First-principles data

- La2AgAuSn2 (P3m1): r²SCAN formation energy -0.84 eV/atom